| compound | symmetry | system | theory | remark | result |
|---|---|---|---|---|---|
| tetragonal MgZnTe2 | I-42d, No. 122 | magnesium-site vanadium | r²SCAN+rVV10 with HSE06 band edges | - | unpaired electron count at charge +1 2; unpaired electron count at charge 0 3; unpaired electron count at charge -1 4 |
| β-MgMoO4 | - | magnesium self-interstitial, under the most favorable growth conditions for the defect | r²SCAN with HSE06 band edges | - | defect formation energy at the valence band maximum (q = +2) -4.31 eV; defect formation energy at the valence band maximum (q = +1) -1.05 eV |
| triclinic NdMoO4Br | P-1, No. 2 | bromine-site selenium, site multiplicity 2, Wyckoff letter i, coordinates 0.24, 0.03, 0.48 | r²SCAN with HSE06 band edges | - | no-phonon line energy for hole trapping by the defect in charge state -1 1.78 eV; lattice relaxation energy for hole capture by the -1 charge state 1.09 eV; mean phonon energy of the q → q + 1 hole-capture transition with q = -1 32 meV; crossing-point barrier for nonradiative multiphonon hole capture by the center in charge state -1 0.11 eV; luminescence band maximum for radiative capture of a hole by the defect with charge -1 0.70 eV; emission FWHM at room temperature for hole capture in charge state -1 0.59 eV |
| (111) cubic PrRh3C surface | Pm-3m, No. 221 | C-terminated, with PrRh3 beneath | r²SCAN | - | vacuum work function 3.83 eV |
| Be2SnGeP4 | I-4 | Sm on Sn's site | HSE06 | further charges may be stable; 4f levels left out | (−/+) level relative to the valence band maximum 0.23 eV; (−/+) level's depth below the conduction band minimum 1.40 eV |
| (021) beta-Rb2C2O4 surface | - | O-terminated, with Rb beneath | r²SCAN | - | position of filled surface states above the valence band edge 0.35 eV; tensile surface stress τ averaged over in-plane directions 0.2 N/m |
| YSc5N6 | C2/m | (10-1) surface, ending in YSc5N6 over YSc5N6 | r²SCAN | - | perpendicular relaxation of the outermost nitrogen atoms away from the slab's central plane -0.07 Å; perpendicular relaxation of the outermost scandium atoms away from the slab's central plane -0.09 Å; perpendicular relaxation of the outermost yttrium atoms away from the slab's central plane 0.11 Å |
| cubic Ba2ScSbO6 | Fm-3m, No. 225 | barium-site potassium | r²SCAN with HSE06 band edges | further charges may be stable | (−/0) level relative to the valence band maximum 0.53 eV; (−/0) level's depth below the conduction band minimum 4.81 eV |